First-principles data

[rev-vdW-DF2] 3-monolayer MoS2 film with AbA–BcB–CaC stacking order, sites lettered from the bottom, anions in capitals (remark: not checked against measurements): vertical distance between the adjacent surface atomic planes of layers 1 and 2, counted from the bottom = 3.017 Å, vertical distance between the adjacent surface atomic planes of layers 2 and 3, counted from the bottom = 3.017 Å
[optB86b-vdW] 4L-WSe2 (AbA BcB CaC AcA), sites lettered from the bottom, anions in capitals (remark: not checked against measurements): vertical distance between the adjacent surface atomic planes of layers 1 and 2, counted from the bottom = 3.198 Å, vertical distance between the adjacent surface atomic planes of layers 2 and 3, counted from the bottom = 3.198 Å, vertical distance between the adjacent surface atomic planes of layers 3 and 4, counted from the bottom = 3.189 Å
[LDA] a stack of α-In2Se3 (fourfold side down), α-In2Se3 (fourfold side up) and α-In2Se3 (fourfold side down) (bottom to top) in AbBcA BaCcB CaAbC stacking, sites lettered from the bottom, anions in capitals (remark: not checked against measurements): vertical distance between the adjacent surface atomic planes of layers 1 and 2, counted from the bottom = 2.785 Å, vertical distance between the adjacent surface atomic planes of layers 2 and 3, counted from the bottom = 2.889 Å
[rev-vdW-DF2] AbA/CaC/BcB/CbC-stacked 4-layer WS2, sites lettered from the bottom, anions in capitals (remark: not checked against measurements): vertical distance between the adjacent surface atomic planes of layers 1 and 2, counted from the bottom = 3.051 Å, vertical distance between the adjacent surface atomic planes of layers 2 and 3, counted from the bottom = 3.050 Å, vertical distance between the adjacent surface atomic planes of layers 3 and 4, counted from the bottom = 3.057 Å
[optB86b-vdW] a 3-layer stack of MoSi2N4 in AbBcBbA BcCaCcB CaAbAaC stacking, sites lettered from the bottom, anions in capitals (remark: not checked against measurements): vertical distance between the adjacent surface atomic planes of layers 1 and 2, counted from the bottom = 2.987 Å, vertical distance between the adjacent surface atomic planes of layers 2 and 3, counted from the bottom = 2.987 Å
[LDA] 5-layer stack of BN in Ab Ba Ac Ba Ab stacking, sites lettered from the bottom, anions in capitals (remark: not checked against measurements): vertical distance between the adjacent surface atomic planes of layers 1 and 2, counted from the bottom = 3.247 Å, vertical distance between the adjacent surface atomic planes of layers 2 and 3, counted from the bottom = 3.229 Å, vertical distance between the adjacent surface atomic planes of layers 3 and 4, counted from the bottom = 3.229 Å, vertical distance between the adjacent surface atomic planes of layers 4 and 5, counted from the bottom = 3.247 Å
[LDA] 3L MoSe2/WSe2/WSe2 (bottom → top, AbA BaB AcA), sites lettered from the bottom, anions in capitals, strained to a common lattice (remark: not checked against measurements): vertical distance between the adjacent surface atomic planes of layers 1 and 2, counted from the bottom = 3.059 Å, vertical distance between the adjacent surface atomic planes of layers 2 and 3, counted from the bottom = 3.088 Å
[optB86b-vdW] 3-layer stack of InSe in AbbA CaaC AbbA stacking, sites lettered from the bottom, anions in capitals (remark: not checked against measurements): vertical distance between the adjacent surface atomic planes of layers 1 and 2, counted from the bottom = 3.013 Å, vertical distance between the adjacent surface atomic planes of layers 2 and 3, counted from the bottom = 3.013 Å
[rev-vdW-DF2] a 4-layer stack of H-MoTe2 in AbA CaC AbA BaB stacking, sites lettered from the bottom, anions in capitals (remark: not checked against measurements): vertical distance between the adjacent surface atomic planes of layers 1 and 2, counted from the bottom = 3.445 Å, vertical distance between the adjacent surface atomic planes of layers 2 and 3, counted from the bottom = 3.447 Å, vertical distance between the adjacent surface atomic planes of layers 3 and 4, counted from the bottom = 3.402 Å
[r²SCAN+rVV10] stack of α-In2Se3-type In2S3 (fourfold side up), α-In2Se3-type In2S3 (fourfold side down) and α-In2Se3-type In2S3 (fourfold side down) (bottom to top) in AcBbA BcCaB CaAbC stacking, sites lettered from the bottom, anions in capitals (remark: not checked against measurements; rough, as the gap is nearly or fully closed): vertical distance between the adjacent surface atomic planes of layers 1 and 2, counted from the bottom = 3.023 Å, vertical distance between the adjacent surface atomic planes of layers 2 and 3, counted from the bottom = 2.982 Å
[LDA] stack of α-In2Se3-type Ga2Se3 (fourfold side down), α-In2Se3-type Ga2Se3 (fourfold side down) and α-In2Se3-type Ga2Se3 (fourfold side up) (bottom to top) in AbBcA BcCaB CbAaC stacking, sites lettered from the bottom, anions in capitals (remark: not checked against measurements; rough, as the gap is nearly or fully closed): vertical distance between the adjacent surface atomic planes of layers 1 and 2, counted from the bottom = 2.981 Å, vertical distance between the adjacent surface atomic planes of layers 2 and 3, counted from the bottom = 2.967 Å
[optB86b-vdW] 4-layer stack of WSi2N4 in AbBcBbA BcCaCcB CaAbAaC AbBcBbA stacking, sites lettered from the bottom, anions in capitals (remark: not checked against measurements): vertical distance between the adjacent surface atomic planes of layers 1 and 2, counted from the bottom = 2.988 Å, vertical distance between the adjacent surface atomic planes of layers 2 and 3, counted from the bottom = 2.989 Å, vertical distance between the adjacent surface atomic planes of layers 3 and 4, counted from the bottom = 2.988 Å
[optB86b-vdW] 4L-MoSe2 (AbA BcB CaC AcA), sites lettered from the bottom, anions in capitals (remark: not checked against measurements): vertical distance between the adjacent surface atomic planes of layers 1 and 2, counted from the bottom = 3.166 Å, vertical distance between the adjacent surface atomic planes of layers 2 and 3, counted from the bottom = 3.168 Å, vertical distance between the adjacent surface atomic planes of layers 3 and 4, counted from the bottom = 3.173 Å
[rev-vdW-DF2] 3-layer stack of GaSe in AbbA BccB AbbA stacking, sites lettered from the bottom, anions in capitals (remark: not checked against measurements): vertical distance between the adjacent surface atomic planes of layers 1 and 2, counted from the bottom = 3.219 Å, vertical distance between the adjacent surface atomic planes of layers 2 and 3, counted from the bottom = 3.219 Å
[rev-vdW-DF2] 3-layer stack of GaS in AbbA BccB CbbC stacking, sites lettered from the bottom, anions in capitals (remark: not checked against measurements): vertical distance between the adjacent surface atomic planes of layers 1 and 2, counted from the bottom = 3.121 Å, vertical distance between the adjacent surface atomic planes of layers 2 and 3, counted from the bottom = 3.153 Å
[optB86b-vdW] MoS2/WS2/MoS2 van der Waals heterostructure with the bottom-to-top stacking sequence AbA/BcB/CbC, sites lettered from the bottom, anions in capitals, strained to a common lattice (remark: not checked against measurements): vertical distance between the adjacent surface atomic planes of layers 1 and 2, counted from the bottom = 3.057 Å, vertical distance between the adjacent surface atomic planes of layers 2 and 3, counted from the bottom = 3.065 Å